Mo(C6H6)2(a) → Mo(C6H6)(a) + C6H6(a) on oxygen-precovered molybdenum (321) at 10.8 O nm⁻², in-plane cell area 1.67 nm² by r2SCAN+rVV10//rev-vdW-DF2 (remark: the same calculation in rev-vdW-DF2 missed its lab check on clean surfaces' barriers; the barrier may be far too high, as the top wasn't joined to the reactant; no saddle, as the path falls straight to the products) -> peak energy of the proposed reaction pathway with respect to the gaseous reactant 0.66 eV
the reaction AlH3(N(CH3)3)* → AlH2(N(CH3)3)* + H* on Al-terminated RuAl(100) precovered with 13.0 F per nm², 1.07 nm² cell by rev-vdW-DF2 (remark: this method missed its lab check on clean surfaces' barriers; the surface itself rearranges; the layer rearranges into a higher form than its reference, and a lower one may exist; no saddle, as the path falls straight to the products; the top lies below the separated reactants or products) -> peak energy of the proposed reaction pathway with respect to the gaseous reactant -2.20 eV